Relaxed structures from a DFT study of Y on La's site next to interstitial H in La2O3 (P-3m1)

They can include metastable forms, forms that only their symmetry keeps from distorting, and reference structures, such as a clean host or a free molecule. Many lattices were held, and may come from another functional. Learned potentials proposed many of the starting structures, and made any amorphous part.

A supercell with the defect (1 H, 47 La, 72 O and 1 Y atoms, net moment 1 μB), relaxed in HSE06:
121
Lattice="0 13.6321 0 11.8057 -6.816 0 0 -6.816 -12.254" pbc="T T T"
O 3.915 -0.021 -12.252
O 9.835 -10.218 -12.238
O 3.944 -6.8 -12.241
O 7.842 -6.797 -12.236
O 11.793 -6.822 -12.245
O 5.896 -3.437 -12.241
O 9.86 -3.409 -12.235
O 7.884 -0.02 -12.248
O 1.97 3.416 -12.24
O 0.017 6.809 -12.242
La 9.834 -7.967 -10.728
La 5.905 -7.93 -10.739
La 3.952 -4.552 -10.738
La 7.849 -4.562 -10.723
La 0.003 -4.55 -10.727
La 11.793 -4.542 -10.724
La 9.833 -1.152 -10.725
La 1.963 -1.139 -10.731
La 5.89 -1.141 -10.729
La 3.925 2.283 -10.729
La 7.872 2.271 -10.729
La 1.978 5.689 -10.727
O 7.856 -9.088 -10.073
O 11.799 -9.092 -10.068
O 1.979 -5.671 -10.065
O 9.821 -5.704 -10.074
O 3.93 -2.284 -10.07
O 7.841 -2.281 -10.076
O 1.967 1.136 -10.08
O 5.896 1.131 -10.087
O 9.837 1.132 -10.081
O 0.027 4.557 -10.068
O 3.948 4.553 -10.068
O 5.89 -5.684 -10.047
H 9.837 -3.416 -9.169
O 9.826 -7.952 -8.275
O 5.907 -7.863 -8.291
O 0.008 -4.551 -8.288
O 4.011 -4.584 -8.291
O 7.757 -4.614 -8.27
O 1.972 -1.142 -8.29
O 5.901 -1.145 -8.278
O 9.823 -1.124 -8.286
O 0.006 2.251 -8.284
O 3.936 2.286 -8.293
O 7.865 2.279 -8.296
O 1.981 5.689 -8.264
Y 5.869 -5.696 -7.73
La 9.797 -5.669 -7.643
La 0 -2.274 -7.637
La 3.941 -2.303 -7.641
La 7.861 -2.321 -7.644
La 11.798 -2.277 -7.638
La 1.975 1.13 -7.64
La 5.9 1.135 -7.643
La 9.835 1.141 -7.64
La 3.964 4.57 -7.642
La 7.843 4.565 -7.643
La 2.001 7.965 -7.642
O 1.991 -3.423 -6.161
O 9.808 -3.427 -6.167
O 5.904 3.438 -6.163
O 4.069 6.893 -6.169
O 7.797 -6.788 -6.116
O 5.897 -3.495 -6.129
O 0 -0.012 -6.107
O 3.937 0.012 -6.124
O 7.866 0.008 -6.106
O 11.792 -0.019 -6.108
O 1.95 3.408 -6.109
O 9.844 3.397 -6.115
La 9.851 -7.962 -4.611
La 3.97 -4.561 -4.639
La 7.835 -4.569 -4.636
La 11.798 -4.563 -4.612
La 1.977 -1.136 -4.611
La 5.904 -1.12 -4.614
La 9.818 -1.133 -4.611
La 3.925 2.286 -4.616
La 7.879 2.279 -4.612
La 1.932 5.661 -4.61
La 5.909 5.718 -4.638
La 0.006 9.074 -4.612
O 9.827 -5.693 -3.967
O 3.945 -2.275 -3.97
O 7.857 -2.281 -3.969
O 11.784 -2.284 -3.958
O 1.966 1.136 -3.956
O 5.9 1.152 -3.966
O 3.926 4.563 -3.98
O 7.875 4.552 -3.963
O 1.978 7.936 -3.98
O 0.014 11.349 -3.959
O 9.84 1.135 -3.95
O 5.904 7.951 -3.897
O 11.797 -4.555 -2.172
O 7.872 -4.549 -2.159
O 1.976 -1.135 -2.172
O 5.902 -1.127 -2.181
O 9.822 -1.135 -2.166
O 3.928 2.283 -2.18
O 7.876 2.276 -2.171
O 1.948 5.672 -2.183
O 5.901 5.671 -2.156
O 9.85 5.672 -2.172
O 0.009 9.079 -2.172
O 3.929 9.085 -2.163
La 9.83 -5.69 -1.522
La 3.942 -2.281 -1.528
La 7.857 -2.284 -1.527
La 11.791 -2.281 -1.513
La 1.965 1.139 -1.517
La 5.902 1.147 -1.526
La 9.841 1.135 -1.513
La 3.928 4.552 -1.532
La 7.869 4.55 -1.524
La 1.972 7.944 -1.526
La 5.9 7.951 -1.501
La 0.013 11.356 -1.515
O 5.897 -3.403 -0.011
O 1.946 3.41 -0.004
